Computed values

With HSE06 (partly with r²SCAN force constants) + T-matrix and Boltzmann transport, we obtain for a vacancy on O's site in wurtzite BeO (P63mc) (neutral, 1e20 defects/cm³) (remark: the same calculation in r2SCAN missed its lab check; a lower structure may have been missed; this charge state may not be the stable one) a phonon thermal conductivity normal to the c-axis at 300 K of 246 W/m·K and a lattice thermal conductivity along the c axis at 300 K of 247 W/m·K. Calculations on Li at the In position in IGZO (R3m) (ordered model, charge -2, no free-carrier scattering, 1e20 defects/cm³) with r²SCAN + T-matrix and Boltzmann transport (remark: this method missed its lab check on dopants that give free carriers; the defect's scattering is probably a little low; the real, disordered material conducts heat much less well; rough, as an atom is too loosely held to be harmonic) yield a phonon thermal conductivity normal to the c-axis at 300 K of 20.8 W/m·K and a lattice thermal conductivity along the c axis at 300 K of 16.9 W/m·K. Calculations on F in an interstitial position in B4 zinc monoxide (charge -1, no free-carrier scattering, averaged over directions) with HSE06 (partly with r²SCAN force constants) + T-matrix and Boltzmann transport (remark: the same calculation in r2SCAN missed its lab check on dopants that give free carriers; the defect's scattering is probably a little low) yield a k_L (300 K, defect conc. 1e17 cm⁻³) of 54.1 W/m·K, a phononic thermal conductivity at 300 K with 1 × 10¹⁸ defects per cubic centimeter of 54.0 W/m·K, a κ_L at 300 K with 1 × 10¹⁹ defects/cm³ of 52.5 W/m·K, a lattice heat conductivity for 1 × 10²⁰ defects per cubic centimetre at 300 K of 42.4 W/m·K and a phonon thermal conductivity at 300 K and a defect density of 1 × 10²¹ cm⁻³ of 19.7 W/m·K. With HSE06 (partly with r²SCAN force constants) + T-matrix and Boltzmann transport, we obtain for Hf at the B position in c-boron monophosphide (charge +1, Hf relaxed off the site, no free-carrier scattering) (remark: the same calculation in r2SCAN missed its lab check on dopants that give free carriers; rough, as it's largely extrapolated to long waves; from a small supercell, whose images affect the defect strongly) a phonon thermal conductivity at 300 K and a defect density of 1 × 10²¹ cm⁻³ of 26.5 W/m·K. Calculations on Fe at the Si position in 3C-carborundum (neutral) with HSE06 (partly with r²SCAN force constants) + T-matrix and Boltzmann transport (remark: the same calculation in r2SCAN missed its lab check; may not be converged in the phonon mesh; from a small supercell, whose images affect the defect strongly) yield a k_L (300 K, defect conc. 1e17 cm⁻³) of 540 W/m·K, a phononic thermal conductivity at 300 K with 1 × 10¹⁸ defects per cubic centimeter of 532 W/m·K, a κ_L at 300 K with 1 × 10¹⁹ defects/cm³ of 472 W/m·K, a lattice heat conductivity for 1 × 10²⁰ defects per cubic centimetre at 300 K of 304 W/m·K and a phonon thermal conductivity at 300 K and a defect density of 1 × 10²¹ cm⁻³ of 146 W/m·K. Calculations on Ba at the Al position in alpha-aluminum(III) oxide (charge -1, Ba relaxed off the site, no free-carrier scattering, 1e20 defects/cm³, averaged over directions) with r²SCAN + T-matrix and Boltzmann transport (remark: this method missed its lab check on dopants that give free carriers) yield a LTC at 300 K with the defect modelled solely by its mass difference ΔM of 29.3 W/m·K. With HSE06 (partly with r²SCAN force constants) + T-matrix and Boltzmann transport, we obtain for Cu at the Al position in zincblende aluminum monophosphide (F-43m) (charge -2, no free-carrier scattering) (remark: the same calculation in r2SCAN missed its lab check on dopants that give free carriers; the defect's scattering is probably a little low) a k_L (300 K, defect conc. 1e17 cm⁻³) of 105 W/m·K, a phononic thermal conductivity at 300 K with 1 × 10¹⁸ defects per cubic centimeter of 103 W/m·K, a κ_L at 300 K with 1 × 10¹⁹ defects/cm³ of 87.8 W/m·K, a lattice heat conductivity for 1 × 10²⁰ defects per cubic centimetre at 300 K of 49.2 W/m·K and a phonon thermal conductivity at 300 K and a defect density of 1 × 10²¹ cm⁻³ of 19.5 W/m·K. With PBEsol (partly with r²SCAN force constants) + T-matrix and Boltzmann transport, we obtain for As at the O position in magnesium monoxide (Fm-3m) (charge +1, 2 unpaired electrons, no free-carrier scattering) (remark: the same calculation in r2SCAN missed its lab check on dopants that give free carriers; the defect's scattering is probably a little low; leaves out scattering by the defect's spin or reorientation) a k_L (300 K, defect conc. 1e17 cm⁻³) of 54.2 W/m·K, a phononic thermal conductivity at 300 K with 1 × 10¹⁸ defects per cubic centimeter of 53.7 W/m·K, a κ_L at 300 K with 1 × 10¹⁹ defects/cm³ of 50.0 W/m·K, a lattice heat conductivity for 1 × 10²⁰ defects per cubic centimetre at 300 K of 33.8 W/m·K and a phonon thermal conductivity at 300 K and a defect density of 1 × 10²¹ cm⁻³ of 13.8 W/m·K. With r²SCAN + T-matrix and Boltzmann transport, we obtain for La at the Ga position in hexagonal gallium mononitride (neutral, 1e20 defects/cm³, averaged over directions) (remark: this method missed its lab check) a lattice contribution to thermal conductivity at 300 K including boundary scattering with L_b = 20 nm of 16.3 W/m·K, a lattice contribution to thermal conductivity at 300 K including boundary scattering with L_b = 100 nm of 34.6 W/m·K and a lattice contribution to thermal conductivity at 300 K including boundary scattering with L_b = 1000 nm of 57.0 W/m·K. With PBEsol (partly with r²SCAN force constants) + T-matrix and Boltzmann transport, we obtain for P at the Al position in wurtzite aluminium nitride (P63mc) (charge +2, no free-carrier scattering, averaged over directions) (remark: the same calculation in r2SCAN missed its lab check on dopants that give free carriers; the defect's scattering is probably a little low) a k_L (300 K, defect conc. 1e17 cm⁻³) of 312 W/m·K, a phononic thermal conductivity at 300 K with 1 × 10¹⁸ defects per cubic centimeter of 311 W/m·K, a κ_L at 300 K with 1 × 10¹⁹ defects/cm³ of 300 W/m·K, a lattice heat conductivity for 1 × 10²⁰ defects per cubic centimetre at 300 K of 235 W/m·K and a phonon thermal conductivity at 300 K and a defect density of 1 × 10²¹ cm⁻³ of 121 W/m·K. With PBEsol (partly with r²SCAN force constants) + T-matrix and Boltzmann transport, we obtain for Sn at the As position in zincblende gallium monoarsenide (charge -1, no free-carrier scattering) (remark: the same calculation in r2SCAN missed its lab check on dopants that give free carriers; the defect's scattering is probably a little low) a k_L (300 K, defect conc. 1e17 cm⁻³) of 35.9 W/m·K, a phononic thermal conductivity at 300 K with 1 × 10¹⁸ defects per cubic centimeter of 35.7 W/m·K, a κ_L at 300 K with 1 × 10¹⁹ defects/cm³ of 33.8 W/m·K, a lattice heat conductivity for 1 × 10²⁰ defects per cubic centimetre at 300 K of 26.1 W/m·K and a phonon thermal conductivity at 300 K and a defect density of 1 × 10²¹ cm⁻³ of 14.7 W/m·K. Calculations on Sc at the Si position in beta-trisilicon tetranitride (charge -1, no free-carrier scattering, 1e20 defects/cm³, averaged over directions) with PBEsol (partly with r²SCAN force constants) + T-matrix and Boltzmann transport (remark: the same calculation in r2SCAN missed its lab check on dopants that give free carriers; this method makes the pure crystal's conductivity far too high) yield a LTC at 300 K with the defect modelled solely by its mass difference ΔM of 143 W/m·K. Calculations on La at the Ga position in beta-gallium sesquioxide (C2/m) (octahedral Ga site, neutral, averaged over directions) with HSE06 (partly with r²SCAN force constants) + T-matrix and Boltzmann transport (remark: the same calculation in r2SCAN missed its lab check) yield a k_L (300 K, defect conc. 1e17 cm⁻³) of 16.2 W/m·K, a phononic thermal conductivity at 300 K with 1 × 10¹⁸ defects per cubic centimeter of 16.1 W/m·K, a κ_L at 300 K with 1 × 10¹⁹ defects/cm³ of 15.3 W/m·K, a lattice heat conductivity for 1 × 10²⁰ defects per cubic centimetre at 300 K of 11.6 W/m·K and a phonon thermal conductivity at 300 K and a defect density of 1 × 10²¹ cm⁻³ of 5.63 W/m·K. Calculations on Mg at the In position in bixbyite diindium trioxide (Ia-3) (C2-symmetric In site, charge -1, no free-carrier scattering) with PBEsol (partly with r²SCAN force constants) + T-matrix and Boltzmann transport (remark: the same calculation in r2SCAN missed its lab check on dopants that give free carriers; the defect's scattering is probably a little low) yield a k_L (300 K, defect conc. 1e17 cm⁻³) of 12.8 W/m·K, a phononic thermal conductivity at 300 K with 1 × 10¹⁸ defects per cubic centimeter of 12.8 W/m·K, a κ_L at 300 K with 1 × 10¹⁹ defects/cm³ of 12.7 W/m·K, a lattice heat conductivity for 1 × 10²⁰ defects per cubic centimetre at 300 K of 12.1 W/m·K and a phonon thermal conductivity at 300 K and a defect density of 1 × 10²¹ cm⁻³ of 9.39 W/m·K. With r²SCAN + T-matrix and Boltzmann transport, we obtain for Cu at the In position in zincblende indium monophosphide (charge -2, no free-carrier scattering, 1e20 defects/cm³) (remark: this method missed its lab check on dopants that give free carriers; the change in the bonds probably reaches beyond the atoms calculated) a LTC at 300 K with the defect modelled solely by its mass difference ΔM of 43.9 W/m·K. With PBEsol (partly with r²SCAN force constants) + T-matrix and Boltzmann transport, we obtain for Nb at the Ge position in zincblende Ge0.5Si0.5 (F-43m) (ordered model, charge +1, Nb relaxed off the site, no free-carrier scattering, 1e20 defects/cm³) (remark: the same calculation in r2SCAN missed its lab check on dopants that give free carriers; from a small supercell, whose images affect the defect strongly; the real, disordered material conducts heat much less well) a lattice contribution to thermal conductivity at 300 K including boundary scattering with L_b = 20 nm of 6.62 W/m·K, a lattice contribution to thermal conductivity at 300 K including boundary scattering with L_b = 100 nm of 12.3 W/m·K and a lattice contribution to thermal conductivity at 300 K including boundary scattering with L_b = 1000 nm of 22.0 W/m·K.